Calculated properties

Task: estimate the PBE+D3(BJ) result for the Rb-Au compound RbAu [Pm-3m, #221] (remark: without LO-TO splitting).
Answer: ω_max(Γ) 75 cm^-1

Q: What does DFT (PBE) give for the titanium silicide TiSi [Cmmm, #65] (+2.4% equibiaxial strain in (100), other strain components zero) (remark: without LO-TO splitting)?
A: The ω_max(Γ) is 318 cm^-1.